Calculated properties

| formula | symmetry | system | theory | ¹³C Fermi contact term a [MHz] | anisotropic ¹³C HFC A_aniso (A∥ = A_iso + 2A_aniso) [MHz] | net unpaired spin inside the atomic Voronoi polyhedron [electrons] |
|---|---|---|---|---|---|---|
| 4H-SiC | - | (C_{Si}–F_{C}) defect complex, 4H polytype, charge 0, spin 1/2, on the hexagonal site of Si and the quasi-cubic site of C, about Cs symmetry, nucleus: C with 1 C at 1.57 Å and 3 Si at 1.90 to 1.95 Å, 1.57 Å from the atom with the most spin, mean of 2 alike | DD-PBE0 on HSE06 geometries | -16.3 | 1.91 | 0.018 |
| C | Fd-3m | B on C's site next to Sn on C's site, charge 0, spin 1/2, about C3v symmetry, nucleus: C with 3 C at 1.50 to 1.51 Å and 1 Sn at 1.89 Å, 3.16 Å from the atom with the most spin, mean of 3 alike | DD-PBE0 on HSE06 geometries | 4.70 | 3.95 | 0.029 |